Relaxed structures from a DFT study of aniline adsorbed on fluorinated monoclinic ZrO2(001), with 7.5 bridging F per nm²

They can include metastable forms and reference structures, such as a clean host or a free molecule. Learned potentials proposed many of the starting structures, and made any amorphous part.

A slab (C6F16H7NO56Zr32), relaxed in r2SCAN+rVV10 with the first 28 atoms held:
118
Lattice="10.2553 0 0 0 10.4642 0 0 0 31" pbc="T T F"
F 4.083 1.177 5
F 9.21 1.177 5.001
F 4.082 6.41 5.001
F 9.21 6.41 5
O 4.286 3.775 5.25
O 9.414 3.775 5.249
O 4.287 9.007 5.25
O 9.413 9.007 5.25
F 1.43 0.992 5.605
F 6.557 0.99 5.606
F 1.429 6.222 5.605
F 6.558 6.223 5.606
Zr 3.063 4.962 6.159
Zr 8.192 4.962 6.159
Zr 3.063 10.194 6.159
Zr 8.191 10.194 6.16
Zr 0.015 2.413 6.381
Zr 5.142 2.413 6.381
Zr 0.015 7.645 6.381
Zr 5.143 7.645 6.382
O 1.687 3.578 6.772
O 6.816 3.578 6.772
O 1.687 8.81 6.772
O 6.815 8.811 6.773
O 3.662 1.249 7.48
O 8.789 1.249 7.48
O 3.662 6.481 7.479
O 8.79 6.48 7.48
O 4.072 3.92 7.793
O 9.2 3.919 7.793
O 4.074 9.152 7.796
O 9.196 9.151 7.802
O 0.889 1.601 8.282
O 6.021 1.599 8.28
O 0.892 6.834 8.277
O 6.019 6.833 8.278
Zr 2.494 2.799 8.7
Zr 7.622 2.802 8.702
Zr 2.494 8.032 8.702
Zr 7.616 8.037 8.71
Zr 4.774 0.225 9.139
Zr 9.892 0.228 9.136
Zr 4.764 5.461 9.131
Zr 9.892 5.462 9.131
O 1.287 4.246 9.487
O 6.413 4.244 9.493
O 1.291 9.481 9.487
O 6.419 9.475 9.512
O 3.2 1.333 10.088
O 8.324 1.334 10.091
O 3.197 6.565 10.085
O 8.323 6.569 10.09
O 3.649 3.884 10.381
O 8.779 3.881 10.382
O 3.659 9.113 10.39
O 8.783 9.121 10.408
O 0.427 0.958 10.995
O 5.562 0.968 10.997
O 0.427 6.197 10.984
O 5.566 6.211 10.981
Zr 2.083 4.989 11.334
Zr 7.218 4.992 11.338
Zr 2.086 10.214 11.338
Zr 7.232 10.232 11.376
Zr 4.344 2.418 11.764
Zr 9.47 2.414 11.774
Zr 4.371 7.659 11.773
Zr 9.479 7.656 11.782
O 0.85 3.585 12.168
O 5.954 3.614 12.175
O 0.869 8.802 12.159
O 5.984 8.841 12.202
O 2.749 1.298 12.691
O 7.892 1.324 12.7
O 2.786 6.53 12.685
O 7.889 6.542 12.698
O 3.196 3.974 12.979
O 8.323 3.984 12.969
O 3.211 9.204 12.988
O 8.345 9.221 13.037
O 5.093 1.688 13.711
O 10.246 1.69 13.735
O 0.025 6.868 13.698
O 5.149 6.901 13.726
Zr 1.7 2.796 14.062
Zr 6.812 2.8 14.062
Zr 1.722 7.992 14.059
Zr 6.848 8.039 14.101
Zr 3.765 0.26 14.322
Zr 3.791 5.489 14.318
Zr 8.901 5.493 14.32
Zr 8.906 0.303 14.443
F 0.351 4.295 14.781
F 0.313 9.38 14.774
F 5.431 9.495 14.848
F 5.452 4.268 14.854
O 7.505 1.4 15.229
O 2.557 6.648 15.249
O 2.497 1.405 15.25
O 7.684 6.671 15.257
F 7.938 3.992 15.447
F 2.808 3.994 15.466
F 2.766 9.247 15.474
F 7.899 9.243 15.539
H 0.699 0.557 16.434
N 9.953 0.654 16.608
H 1.365 2.692 17.03
H 9.641 10.284 17.099
C 9.676 1.84 17.368
C 0.377 2.843 17.452
H 7.691 1.217 17.891
C 8.433 2.002 17.971
C 0.071 4.036 18.098
H 0.82 4.818 18.143
C 8.144 3.187 18.631
C 9.081 4.214 18.683
H 7.172 3.315 19.092
H 8.84 5.143 19.185

A slab (C6F16H7NO56Zr32), relaxed in r2SCAN+rVV10 with the first 28 atoms held:
118
Lattice="10.2553 0 0 0 10.4642 0 0 0 31" pbc="T T F"
F 4.083 1.177 5
F 9.21 1.177 5.001
F 4.082 6.41 5.001
F 9.21 6.41 5
O 4.286 3.775 5.25
O 9.414 3.775 5.249
O 4.287 9.007 5.25
O 9.413 9.007 5.25
F 1.43 0.992 5.605
F 6.557 0.99 5.606
F 1.429 6.222 5.605
F 6.558 6.223 5.606
Zr 3.063 4.962 6.159
Zr 8.192 4.962 6.159
Zr 3.063 10.194 6.159
Zr 8.191 10.194 6.16
Zr 0.015 2.413 6.381
Zr 5.142 2.413 6.381
Zr 0.015 7.645 6.381
Zr 5.143 7.645 6.382
O 1.687 3.578 6.772
O 6.816 3.578 6.772
O 1.687 8.81 6.772
O 6.815 8.811 6.773
O 3.662 1.249 7.48
O 8.789 1.249 7.48
O 3.662 6.481 7.479
O 8.79 6.48 7.48
O 4.07 3.918 7.795
O 9.201 3.919 7.793
O 4.069 9.152 7.799
O 9.202 9.151 7.797
O 0.893 1.598 8.281
O 6.017 1.602 8.28
O 0.892 6.832 8.277
O 6.02 6.832 8.277
Zr 2.494 2.801 8.705
Zr 7.622 2.799 8.699
Zr 2.489 8.037 8.708
Zr 7.622 8.033 8.702
Zr 4.764 0.23 9.135
Zr 9.902 0.224 9.139
Zr 4.763 5.462 9.132
Zr 9.893 5.46 9.13
O 1.285 4.243 9.494
O 6.411 4.241 9.491
O 1.292 9.475 9.51
O 6.42 9.484 9.485
O 3.195 1.333 10.095
O 8.328 1.332 10.088
O 3.195 6.569 10.088
O 8.325 6.565 10.084
O 3.65 3.882 10.389
O 8.777 3.883 10.38
O 3.658 9.12 10.401
O 8.786 9.113 10.389
O 0.434 0.965 11
O 5.558 0.964 10.993
O 0.437 6.208 10.981
O 5.556 6.199 10.979
Zr 2.089 4.99 11.341
Zr 7.211 4.992 11.332
Zr 7.213 10.214 11.337
Zr 2.107 10.229 11.373
Zr 4.342 2.412 11.782
Zr 9.475 2.419 11.764
Zr 4.35 7.656 11.776
Zr 9.497 7.658 11.771
O 6.002 8.792 12.15
O 0.827 3.611 12.178
O 5.963 3.61 12.186
O 0.859 8.834 12.194
O 2.76 1.319 12.711
O 7.877 1.303 12.692
O 2.767 6.537 12.693
O 7.913 6.531 12.684
O 3.189 3.979 12.983
O 8.325 3.976 12.974
O 3.224 9.214 13.021
O 8.337 9.21 12.987
O 5.119 1.689 13.72
O 10.218 1.691 13.721
O 0.019 6.901 13.721
O 5.161 6.854 13.7
Zr 1.683 2.797 14.074
Zr 6.83 2.803 14.055
Zr 1.721 8.036 14.089
Zr 6.848 7.992 14.057
Zr 8.884 0.265 14.325
Zr 3.778 5.489 14.324
Zr 8.919 5.491 14.317
Zr 3.779 0.296 14.443
F 5.455 9.405 14.743
F 0.297 9.498 14.827
F 5.444 4.236 14.863
F 0.327 4.271 14.856
O 7.686 6.65 15.247
O 2.551 6.659 15.245
O 2.396 1.417 15.253
O 7.602 1.407 15.252
F 2.818 3.991 15.475
F 7.927 3.997 15.455
F 2.751 9.242 15.504
F 7.908 9.242 15.475
H 5.86 0.917 16.33
N 4.856 0.857 16.517
H 4.497 1.781 16.739
H 6.422 9.327 17.31
C 4.579 10.395 17.577
C 5.486 9.377 17.854
H 2.672 0.802 18.023
C 3.377 0.017 18.27
C 5.177 8.435 18.826
H 5.884 7.643 19.04
C 3.083 9.537 19.244
C 3.977 8.51 19.523
H 2.145 9.603 19.782
H 3.74 7.773 20.279

A slab (C6F16H7NO56Zr32), relaxed in r2SCAN+rVV10 with the first 28 atoms held:
118
Lattice="10.2553 0 0 0 10.4642 0 0 0 31" pbc="T T F"
F 4.083 1.177 5
F 9.21 1.177 5.001
F 4.082 6.41 5.001
F 9.21 6.41 5
O 4.286 3.775 5.25
O 9.414 3.775 5.249
O 4.287 9.007 5.25
O 9.413 9.007 5.25
F 1.43 0.992 5.605
F 6.557 0.99 5.606
F 1.429 6.222 5.605
F 6.558 6.223 5.606
Zr 3.063 4.962 6.159
Zr 8.192 4.962 6.159
Zr 3.063 10.194 6.159
Zr 8.191 10.194 6.16
Zr 0.015 2.413 6.381
Zr 5.142 2.413 6.381
Zr 0.015 7.645 6.381
Zr 5.143 7.645 6.382
O 1.687 3.578 6.772
O 6.816 3.578 6.772
O 1.687 8.81 6.772
O 6.815 8.811 6.773
O 3.662 1.249 7.48
O 8.789 1.249 7.48
O 3.662 6.481 7.479
O 8.79 6.48 7.48
O 4.069 3.92 7.799
O 9.202 3.919 7.797
O 4.07 9.151 7.795
O 9.2 9.151 7.793
O 0.892 1.6 8.277
O 6.02 1.6 8.276
O 0.893 6.831 8.281
O 6.018 6.833 8.28
Zr 2.489 2.805 8.708
Zr 7.621 2.801 8.701
Zr 2.493 8.034 8.705
Zr 7.622 8.031 8.7
Zr 4.763 0.23 9.132
Zr 9.892 0.229 9.13
Zr 4.764 5.462 9.135
Zr 9.902 5.457 9.139
O 1.292 4.243 9.51
O 6.419 4.251 9.486
O 1.284 9.476 9.494
O 6.411 9.473 9.492
O 3.194 1.337 10.088
O 8.325 1.333 10.084
O 3.195 6.566 10.095
O 8.328 6.565 10.088
O 3.658 3.889 10.401
O 8.785 3.882 10.39
O 3.649 9.115 10.389
O 8.776 9.116 10.381
O 0.437 0.977 10.981
O 5.557 0.97 10.978
O 0.434 6.198 11
O 5.559 6.199 10.991
Zr 7.212 4.983 11.338
Zr 2.089 10.223 11.341
Zr 7.211 10.225 11.332
Zr 2.107 4.997 11.374
Zr 4.349 2.425 11.777
Zr 9.497 2.426 11.771
Zr 4.342 7.645 11.782
Zr 9.474 7.651 11.764
O 0.857 3.604 12.195
O 5.998 3.565 12.154
O 0.826 8.845 12.177
O 5.961 8.845 12.186
O 2.767 1.306 12.693
O 7.912 1.301 12.685
O 7.876 6.536 12.691
O 2.76 6.552 12.71
O 3.223 3.983 13.021
O 8.336 3.978 12.989
O 3.188 9.213 12.984
O 8.325 9.209 12.974
O 5.161 1.621 13.7
O 0.019 1.669 13.72
O 5.12 6.921 13.716
O 10.218 6.923 13.72
Zr 1.721 2.805 14.09
Zr 6.846 2.764 14.059
Zr 1.681 8.031 14.073
Zr 6.83 8.037 14.054
Zr 3.777 0.258 14.324
Zr 8.918 0.262 14.318
Zr 8.884 5.498 14.326
Zr 3.778 5.531 14.442
F 5.447 4.168 14.753
F 0.294 4.264 14.829
F 0.326 9.505 14.856
F 5.441 9.466 14.865
O 2.552 1.429 15.246
O 7.687 1.423 15.248
O 7.605 6.644 15.251
O 2.394 6.651 15.251
F 2.748 4.012 15.504
F 7.897 4.017 15.479
F 2.817 9.224 15.476
F 7.924 9.234 15.455
H 5.868 6.133 16.33
N 4.86 6.117 16.503
H 4.536 7.063 16.69
H 6.302 4.055 17.363
C 4.524 5.239 17.586
C 5.366 4.176 17.896
H 2.67 6.235 17.99
C 3.324 5.415 18.264
C 4.992 3.281 18.891
H 5.648 2.453 19.133
C 2.965 4.517 19.259
C 3.793 3.445 19.572
H 2.028 4.653 19.785
H 3.505 2.744 20.346

A slab (C6F16H7NO56Zr32), relaxed in r2SCAN+rVV10 with the first 28 atoms held:
118
Lattice="10.2553 0 0 0 10.4642 0 0 0 31" pbc="T T F"
F 4.083 1.177 5
F 9.21 1.177 5.001
F 4.082 6.41 5.001
F 9.21 6.41 5
O 4.286 3.775 5.25
O 9.414 3.775 5.249
O 4.287 9.007 5.25
O 9.413 9.007 5.25
F 1.43 0.992 5.605
F 6.557 0.99 5.606
F 1.429 6.222 5.605
F 6.558 6.223 5.606
Zr 3.063 4.962 6.159
Zr 8.192 4.962 6.159
Zr 3.063 10.194 6.159
Zr 8.191 10.194 6.16
Zr 0.015 2.413 6.381
Zr 5.142 2.413 6.381
Zr 0.015 7.645 6.381
Zr 5.143 7.645 6.382
O 1.687 3.578 6.772
O 6.816 3.578 6.772
O 1.687 8.81 6.772
O 6.815 8.811 6.773
O 3.662 1.249 7.48
O 8.789 1.249 7.48
O 3.662 6.481 7.479
O 8.79 6.48 7.48
O 4.069 3.92 7.801
O 9.203 3.918 7.794
O 4.071 9.152 7.795
O 9.198 9.152 7.797
O 0.891 1.601 8.277
O 6.021 1.599 8.28
O 0.895 6.831 8.276
O 6.017 6.834 8.28
Zr 2.488 2.804 8.707
Zr 7.623 2.801 8.702
Zr 2.494 8.033 8.704
Zr 7.62 8.033 8.702
Zr 4.765 0.229 9.133
Zr 9.89 0.231 9.133
Zr 4.764 5.462 9.135
Zr 9.903 5.458 9.134
O 1.294 4.245 9.507
O 6.419 4.252 9.484
O 1.286 9.477 9.492
O 6.408 9.468 9.504
O 3.198 1.338 10.087
O 8.324 1.336 10.089
O 3.197 6.566 10.09
O 8.33 6.567 10.083
O 3.657 3.891 10.405
O 8.789 3.883 10.384
O 3.653 9.113 10.388
O 8.774 9.121 10.39
O 0.44 0.98 10.98
O 5.555 0.965 10.991
O 0.438 6.205 10.988
O 5.561 6.2 10.994
Zr 7.219 4.987 11.335
Zr 2.09 10.224 11.336
Zr 2.103 5.003 11.368
Zr 7.207 10.215 11.351
Zr 4.357 2.429 11.776
Zr 9.492 2.424 11.77
Zr 4.356 7.653 11.782
Zr 9.47 7.651 11.766
O 0.858 3.603 12.192
O 5.998 3.574 12.154
O 5.967 8.838 12.209
O 0.828 8.852 12.173
O 2.767 1.314 12.693
O 7.909 1.295 12.691
O 7.884 6.525 12.682
O 2.781 6.553 12.702
O 3.216 4.002 13.03
O 8.342 3.963 12.975
O 3.195 9.217 12.975
O 8.322 9.197 13.002
O 0.022 1.664 13.725
O 5.15 1.658 13.712
O 0.001 6.903 13.681
O 5.124 6.918 13.752
Zr 1.722 2.794 14.084
Zr 6.848 2.787 14.064
Zr 1.684 8.04 14.058
Zr 6.83 8.024 14.121
Zr 3.784 0.263 14.313
Zr 8.906 0.264 14.327
Zr 8.926 5.488 14.303
Zr 3.778 5.534 14.424
F 5.463 4.233 14.745
F 0.333 4.256 14.842
F 0.31 9.492 14.849
F 5.45 9.52 14.856
O 2.396 6.646 15.227
O 7.734 6.677 15.229
O 2.572 1.438 15.255
O 7.676 1.44 15.253
F 2.791 3.985 15.515
F 7.918 4.024 15.459
F 2.791 9.246 15.459
F 7.919 9.269 15.494
H 3.947 7.889 16.911
H 4.374 3.24 17.148
H 3.447 5.49 17.066
C 4.468 5.832 17.195
C 4.733 7.207 17.21
C 5.45 4.913 17.613
C 5.966 7.685 17.622
H 6.176 8.747 17.626
H 5.955 2.936 17.71
N 5.176 3.572 17.659
C 6.691 5.411 18.036
C 6.932 6.771 18.047
H 7.46 4.716 18.356
H 7.901 7.131 18.372
